Simulation summary

Within CCSD(T)//PBE0-D3(BJ), the gas-phase reaction GaCl3(CO) → GaCl3 + CO is found to have a bond dissociation enthalpy at 298 K of 27.9 kJ/mol. the gas-phase reaction TiCl3(hmds) → TiCl3 + hmds (hmds: bis(trimethylsilyl)amido) was studied in ωB97M-V//PBE0-D3(BJ) (remark: not checked against measurements; unsure, as CCSD(T) disagrees), where its bond dissociation enthalpy at 298 K equals 345.4 kJ/mol, its Gibbs energy of reaction at 298 K and 1 bar equals 281 kJ/mol, its Gibbs energy of reaction at 500 K and 1 bar equals 237 kJ/mol and its Gibbs energy of reaction at 700 K and 1 bar equals 193 kJ/mol.